Computed values

We ran DFT-r2SCAN on a (001) slab of monoclinic hafnia (space group P21/c, No. 14) (7.9 Å thick layer) (remark: doubtful: a label or description may not fit the structure that was computed) and found that its IP is 7.53 eV.

We ran DFT-PBE on K6Cl5Br (space group P2/m, No. 10) and found that its bulk modulus is 16 GPa.

We ran DFT (LDA) on a (100) slab of ordered In0.2Ga0.4Al0.4P (space group Imm2, No. 44) (7.8 Å thick layer) and found that its IP is 5.51 eV.

When TiMoCo2Si2 (space group Pmc21) is calculated with DFT-PBEsol, the bulk modulus is 231 GPa.

We ran HSEsol on a (100) slab of TaVO5 (space group Pmn21, No. 31) (9.4 Å thick layer) and found that its CBM depth below vacuum is 4.67 eV.

When a (010) slab of HfMo (space group Cmmm, No. 65) (7.4 Å thick layer) is calculated with DFT-PBE, the work function φ is 4.27 eV.

When SnCuO2 (space group P4mm, No. 99) is calculated with r2SCAN+D3(BJ)-ATM (remark: doubtful: it relaxed to a cell whose proportions differ from the given one's by over 8%), the density of states at the Fermi energy is 0.214 states/eV per atom and the average Fermi velocity is 5.573 10⁵ m/s.

When the (110) surface of NbRu2Al (space group Fm-3m) (4.3 Å film) is calculated with DFT-PBEsol, the N(E) within ~0.2 eV of EF is 0.770 states/eV per atom.

When ordered Mg0.2Cd0.8Se (space group R3m, No. 160) is calculated with PET-OMat-S (machine-learned potential), the bulk modulus is 45 GPa.

When As on the S site in MnS (manganese(II) sulfide) (space group R-3m, No. 166) (site fraction 1/14) is calculated with DFT (LDA) (remark: doubtful), the net magnetic moment of the simulation cell (spin only) is 0.004 μ_B and the maximum spin magnetic moment on a single atom is 4.338 μ_B.

When the (11-20) surface of Sn3SeTe2 (space group P-3m1) (4.4 Å film) is calculated with DFT-PBEsol, the CBM depth below vacuum is 3.76 eV.

We ran DFT-PBE on Sc on the Ti site (next to 10 Pd and 4 Ti) in Ti3Pd5 (space group P4/mmm, No. 123) (site fraction 1/12) and found that its N(E) within ~0.4 eV of EF is 0.778 states/eV per atom.

We ran RPBE on the (010) surface of TaW (space group Cmmm) (13.9 Å film) (remark: doubtful: it includes the strain energy of another functional's geometry) and found that its surface energy is 2.56 J m-2.

We ran DFT-PBE on the (001) surface of Ge (space group P43212) (9.0 Å film, hydrogen-capped) and found that its z_max − z_min of the non-H nuclei in the slab is 7.462 Å and its closest contact distance among atoms other than hydrogen is 2.443 Å.

We ran DFT-PBEsol on SnSiGe2 (space group Imm2) (remark: doubtful: it includes the strain energy of another functional's geometry) and found that its formation energy per atom is 0.08 eV atom⁻¹.

We ran DFT-r2SCAN on neutral antisite Al on the Sc sublattice (site 1 of 2) in ordered Sc0.8Al0.2N (space group R-3m, No. 166) (40-atom cell, μi = μi(pure element)) (remark: doubtful: it includes the strain energy of another functional's geometry) and found that its energy of formation is 2.31 eV.

When Sr2AsF (space group P4/mmm, No. 123) (-3% biaxial strain in the (001) plane, indexed on the ordered cell) is calculated with DFT-PBEsol, the a is 4.848 Å and the c lattice constant is 4.106 Å.

We ran DFT-r2SCAN on the (101) surface of LiCuS (space group P42/mmc) (12.7 Å film) and found that its surface energy is 0.31 J m-2.

When a (11-20) slab of YScAlN3 (space group P3m1, No. 156) (4.8 Å thick layer) is calculated with DFT-PBE, the mean nearest-neighbour (NN) spacing is 2.054 Å, the separation of the film's two opposite outermost atomic planes is 3.507 Å and the minimum atomic pair distance r_min is 1.860 Å.

We ran SevenNet-l3i5 (machine-learned potential) on Ni4AgCuSn2 (space group P4/mmm) (remark: doubtful: it relaxed to a cell whose proportions differ from the given one's by over 8%) and found that its bulk modulus is 139 GPa.

When a two-dimensional crystal of GeSSe (space group P3m1, No. 156) (4 ML) is calculated with PBE+D3(BJ) (remark: doubtful), the work function φ is 5.51 eV.

When Sn substituting for Ga in GaP (space group P3m1) (under +0.75% of biaxial strain in the (0001) plane, 1 in 18) is calculated with PET-OMat-S (machine-learned potential), the substitution energy is 1.07 eV.

When ordered AgAl0.5Ga0.5S2 (space group I-4, No. 82) is calculated with DFT-r2SCAN, the a is 5.738 Å and the c lattice constant is 10.36 Å.

We ran r2SCAN+rVV10 on molybdenum(VI) oxide-II (space group P21/m, No. 11) and found that its theoretical widest gap in the density of states around EF is 2.327 eV and its theoretical electronic gap between occupied and empty levels is 2.327 eV. Experimentally, MoO3 (Pnma) has a band gap of 2.9 eV (direct).